First-principles data

(110)-oriented AgCsKSb surface (Ama2, No. 40), 7.7 Å film by r²SCAN -> mean nearest-neighbour distance 3.107 Å, height difference between the highest and lowest nuclei in the film 6.790 Å, smallest interatomic separation 2.644 Å
B2Mn2Y (I4/mmm, No. 139), Ga substitutional on B (GaB), 1 in 10 by r²SCAN+rVV10 -> mean density of states in a window of roughly ±0.4 eV centred on E_F 0.472 states/eV per atom, spin polarisation in the vicinity of the Fermi level -18.76 %, net spin magnetisation per cell 21.32 μB, highest spin moment of any atom 2.352 μB
AlCr3 (Pm-3n, No. 223), Sn substitutional on Al (SnAl), 1 in 8 by LDA (remark: doubtful: it includes the strain energy of another functional's geometry) -> ΔE_sub 1.58 eV
(110)-oriented BeTe2Zn surface (I-42d, No. 122), 10.3 Å film by HSE06 -> surface energy 0.35 J/m²
InGa2AlSb4 (I-42m), Si substituting for Al, 1 in 5 by LDA (remark: doubtful: it includes the strain energy of another functional's geometry) -> ΔE_sub 0.95 eV
InAt3 (C2/m), Mg substituting for In, 1 in 8 by optB88-vdW (remark: doubtful: it includes the strain energy of another functional's geometry) -> ΔE_sub -0.65 eV
AlMnV4 (P4/mmm, No. 123), Nb substitutional on vanadium (Nb_V) (next to 4 Al, 1 Mn and 9 V), 1 in 16 by r²SCAN+SOC -> ΔE_sub 0.32 eV
MgCu2SiS4 (Pmn21), Pt substituting for Cu, 12.5% Pt by r²SCAN -> net spin magnetisation per cell 1 μB, highest spin moment of any atom 0.335 μB
Al3As2Sb (Pm, No. 6), neutral missing As atom (VAs) (site 4 of 4), 48-atom cell, from the pure elements by HSE06 (remark: doubtful: it includes the strain energy of another functional's geometry) -> ΔE_f 4.44 eV
Ba5In2Sn (Fmmm, No. 69) by optPBE-vdW -> mean density of states in a window of roughly ±0.4 eV centred on E_F 1.123 states/eV per atom
Br6Cs2Th (Fm-3m, No. 225) by PET-OMat-S (machine-learned potential) -> ΔE_f -2.01 eV/atom
LuNaO2 (R-3m, No. 166) by HSE12 -> computed min. direct gap 6.018 eV